Calculated properties

At the RPBE-D3(0) on r2SCAN+rVV10 geometries level, a free-standing h-BN monolayer with one N vacancy and one B atom on its surface (the relaxed defect's two sides differ, and one is called the upper) (remark: r2SCAN+rVV10 missed the one such barrier measured; only between two bound sites, not for getting free; leaving the opening costs more; changing places with one of the sheet's atoms may be far easier; partly strain, at r2SCAN+rVV10's lattice constant) shows a barrier to pass through the sheet from where it lands (from above) of 0.43 eV and a barrier to pass through the sheet from where it lands (from below) of 0.43 eV.
At the r2SCAN+rVV10 level, one Ni atom on free-standing pristine monolayer 1T-PtSe2 (remark: not checked against measurements; may not be converged) shows a barrier to cross the sheet from its landing position of 1.23 eV.
At the HSE06+rVV10 on r2SCAN+rVV10 geometries level, one Li atom on free-standing monolayer 1T-HfS2 with two S vacancies, one in each face and as close as they can be (remark: not checked against measurements) shows a barrier to cross the sheet from its landing position of 2.21 eV.
According to rev-vdW-DF2 on r2SCAN+rVV10 geometries, lone copper adatom on suspended monolayer 1H-WS2 with one oxygen dopant replacing an S atom of the upper face (remark: not checked against measurements) has an energy barrier for penetration through the sheet from above, measured from the landing site of 4.84 eV and an activation energy for passing through the sheet from below, starting from the landing site of 4.92 eV.
At the HSE06+rVV10 on r2SCAN+rVV10 geometries level, single Ti atom on unsupported graphene with one V_C point defect (remark: not checked against measurements; leaving the opening costs more) shows a barrier to cross the sheet from its landing position of 3.88 eV.
At the RPBE on r2SCAN+rVV10 geometries level, a single Y adatom on suspended graphene with a tetravacancy made by removing one C atom and its three neighbours, each of its 6 edge atoms terminated by one H (remark: not checked against measurements; leaving the opening costs more) shows a barrier to cross the sheet from its landing position of 0.58 eV.
According to rev-vdW-DF2, one Al atom on a free-standing pristine TaS2 monolayer with the trigonal prismatic 1H structure (remark: not checked against measurements) has a barrier to cross the sheet from its landing position of 3.32 eV.
According to r2SCAN+rVV10, isolated Au atom on a suspended pristine 1T-HfSe2 monolayer (remark: not checked against measurements) has a barrier to cross the sheet from its landing position of 1.70 eV and a permeation barrier across the sheet, referenced to the lowest-energy site of 1.71 eV.
At the HSE06+rVV10 on r2SCAN+rVV10 geometries level, one K adatom on free-standing monolayer h-BN with a tetravacancy (one N and its three neighbours removed) with O substituted at all 6 rim sites (remark: not checked against measurements; leaving the opening costs more) shows a barrier to cross the sheet from its landing position of 0.15 eV.
At the HSE06+rVV10 on r2SCAN+rVV10 geometries level, single Cr atom on unsupported graphene with one V_C point defect (remark: not checked against measurements; leaving the opening costs more) shows a barrier to cross the sheet from its landing position of 3.40 eV.
According to rev-vdW-DF2 on r2SCAN+rVV10 geometries, Ir adatom on a free-standing h-BN monolayer with a 21.8° 5-7 grain boundary with B-B bonds (remark: not checked against measurements) has an energy barrier for penetration through the sheet from above, measured from the landing site of 2.65 eV and an activation energy for passing through the sheet from below, starting from the landing site of 2.65 eV.
According to RPBE on r2SCAN+rVV10 geometries, one Co atom on free-standing pristine monolayer 1T-PtSe2 (remark: not checked against measurements) has a barrier to cross the sheet from its landing position of 0.88 eV and a permeation barrier across the sheet, referenced to the lowest-energy site of 1.02 eV.